rhombohedral Sb (R3̄m, no. 166), biaxial ε∥ = -2%, (101̄0) plane by PET-OMat-S (machine-learned potential) -> E(ε) − E(0) 4.071 meV atom⁻¹, ⟨σ∥⟩ (tension positive) -1.107 GPa
CdO₃Zn₂ (P6₃mc, no. 186), +1.6% [0001] uniaxial strain by r2SCAN meta-GGA -> E(ε) − E(0) 1.482 meV atom⁻¹, uniaxial stress (tension positive) 2.307 GPa